crystal	symmetry	case	theory	result
trigonal B₂NP	P3m1	at 1.5 GPa	PBE+D3(BJ)	computed bandgap energy 0.00 eV
orthorhombic ThGa	Cmcm	-	DFT-LDA	N(E) within ~0.2 eV of EF 0.857 states/eV per atom; average vF 3.942 10⁵ m/s